Simulation summary

near-interface oxygen vacancy in a-La2O3/a-HfO2, 1.3 Å deep in the a-HfO2 layer measured from interface 1, bonded to 3 Hf and 1 La by HISS (remark: one site in one model; a metastable level in HSE06; the glass itself may hold the carrier; the defect moves or rebonds away from this site; a nearby site is lower; a lower state of another sort isn't counted; includes a wider rearrangement of the stack; a lower structure may be missing; the same calculation in HSE06 missed its lab check) → trap energy E_T − E_V for the +2/+1 transition, with respect to the a-La2O3 valence band 4.91 eV